formula  symmetry  functional  result
Pr3UO6Cl3  P63/m  DFT-r2SCAN  energy offset between the first and second valence bands 0.28 eV
C6H24Br2N4O2  P21/c  r2SCAN+rVV10  density-of-states mass of conduction electrons 1.1 m_0; 300 K effective density of conduction-band states N_C 2.7e+19 per cm³; spacing of the two lowest CBs 0.07 eV; hole effective mass 2.7 m_0; hole DOS effective mass 2.8 m_0; valence band effective density of states N_v at room temperature 1.2e+20 per cm³
URh2Ge2  I4/mmm  DFT-r2SCAN  U spin moment magnitude (with SOC) 2.30 μB
MgAg4In2  P63/mmc  DFT-r2SCAN  calculated bandgap 0.00 eV